[r²SCAN] In4Rh3 [R-3m, rhombohedral]: real relative permittivity (n² − k²) at 633 nm = -7.0, imaginary dielectric function ε2(633 nm) = 15
[r²SCAN] MoTi [Amm2, orthorhombic]: real relative permittivity (n² − k²) at 633 nm = -3.9, imaginary dielectric function ε2(633 nm) = 24
[r²SCAN] La3Y2Ir2 [C2/m]: real relative permittivity (n² − k²) at 633 nm = -3.5, imaginary dielectric function ε2(633 nm) = 15
[r²SCAN] BaRhIrGa2 [P4/nmm]: real relative permittivity (n² − k²) at 633 nm = -0.63, imaginary dielectric function ε2(633 nm) = 20
[r²SCAN] ZnIr4 [I4/m, tetragonal]: real relative permittivity (n² − k²) at 633 nm = -6.8, imaginary dielectric function ε2(633 nm) = 52
[r²SCAN] Zn2CuPd [Fm-3m, cubic]: real relative permittivity (n² − k²) at 633 nm = -14, imaginary dielectric function ε2(633 nm) = 1.6
[r²SCAN] Ga3ZnY2 [Imm2, orthorhombic]: real relative permittivity (n² − k²) at 633 nm = 0.63, imaginary dielectric function ε2(633 nm) = 15
[r2SCAN+rVV10] tantalum ditelluride [Pnma, orthorhombic]: real relative permittivity (n² − k²) at 633 nm = 5.1, imaginary dielectric function ε2(633 nm) = 9.4
[r²SCAN] CoMoW [Fddd, orthorhombic]: real relative permittivity (n² − k²) at 633 nm = 7.6, imaginary dielectric function ε2(633 nm) = 38
[r²SCAN] IrZn2BiO8 [Cmmm, orthorhombic]: real relative permittivity (n² − k²) at 633 nm = 5.6, imaginary dielectric function ε2(633 nm) = 8.9
[r²SCAN] Al4Pd2Sc [Pnma, orthorhombic]: real relative permittivity (n² − k²) at 633 nm = -2.7, imaginary dielectric function ε2(633 nm) = 17
[r²SCAN] InAu2Pd9 [P4/mmm, tetragonal]: real relative permittivity (n² − k²) at 633 nm = -11, imaginary dielectric function ε2(633 nm) = 17
[r2SCAN+rVV10] Sc5Sb4Te [I4/m, tetragonal]: real relative permittivity (n² − k²) at 633 nm = 9.6, imaginary dielectric function ε2(633 nm) = 13
[r²SCAN] Mg5Ag [P-62m]: real relative permittivity (n² − k²) at 633 nm = -36, imaginary dielectric function ε2(633 nm) = 18
[r²SCAN] Ga2LaCa3 [Pmc21, orthorhombic]: real relative permittivity (n² − k²) at 633 nm = -6.0, imaginary dielectric function ε2(633 nm) = 18
[r²SCAN] Pt2Pd5La4 [P2/m, monoclinic]: real relative permittivity (n² − k²) at 633 nm = 5.7, imaginary dielectric function ε2(633 nm) = 14
[r²SCAN] In4IrRuSr2 [Amm2, orthorhombic]: real relative permittivity (n² − k²) at 633 nm = -2.9, imaginary dielectric function ε2(633 nm) = 15
[r²SCAN] NiCu2Au [Pmmm]: real relative permittivity (n² − k²) at 633 nm = -12, imaginary dielectric function ε2(633 nm) = 19
[r2SCAN+U] Ni4Ag3SrO12 [Im-3, cubic]: real relative permittivity (n² − k²) at 633 nm = 5.5, imaginary dielectric function ε2(633 nm) = 6.3
[r²SCAN] Al4Zn3CuLa2 [P-4m2, tetragonal]: real relative permittivity (n² − k²) at 633 nm = -0.24, imaginary dielectric function ε2(633 nm) = 23
[r²SCAN] PdBaSi4 [C2/m, monoclinic]: real relative permittivity (n² − k²) at 633 nm = 5.6, imaginary dielectric function ε2(633 nm) = 22
[r2SCAN+rVV10] La6AsP3S2 [C2/m, monoclinic]: real relative permittivity (n² − k²) at 633 nm = 7.6, imaginary dielectric function ε2(633 nm) = 3.5
[r²SCAN] Li2Ag2Al [C2/m]: real relative permittivity (n² − k²) at 633 nm = -16, imaginary dielectric function ε2(633 nm) = 7.5
[r²SCAN] AgPd4 [Immm, orthorhombic]: real relative permittivity (n² − k²) at 633 nm = -13, imaginary dielectric function ε2(633 nm) = 18
[r²SCAN] Ti3O [Cmmm]: real relative permittivity (n² − k²) at 633 nm = 0.33, imaginary dielectric function ε2(633 nm) = 25
[r²SCAN] SnGaRhNiLa [P4/nmm, tetragonal]: real relative permittivity (n² − k²) at 633 nm = -4.4, imaginary dielectric function ε2(633 nm) = 18
[r²SCAN] Bi2Sc4AsSe [P2/m, monoclinic]: real relative permittivity (n² − k²) at 633 nm = 8.8, imaginary dielectric function ε2(633 nm) = 12
[r²SCAN] Pt4MgSr2Sb3 [P-4m2, tetragonal]: real relative permittivity (n² − k²) at 633 nm = -2.0, imaginary dielectric function ε2(633 nm) = 10
[r²SCAN] Al4Ta5 [P63/mcm, hexagonal]: real relative permittivity (n² − k²) at 633 nm = 2.5, imaginary dielectric function ε2(633 nm) = 20
[r²SCAN] Ir3RuLa2As4 [P-4m2, tetragonal]: real relative permittivity (n² − k²) at 633 nm = 6.3, imaginary dielectric function ε2(633 nm) = 16
[r²SCAN] Sc3Ga2Ge3 [I4cm]: real relative permittivity (n² − k²) at 633 nm = 1.5, imaginary dielectric function ε2(633 nm) = 27
[r²SCAN] Sc4CaSe5 [C2/m, monoclinic]: real relative permittivity (n² − k²) at 633 nm = -2.6, imaginary dielectric function ε2(633 nm) = 2.7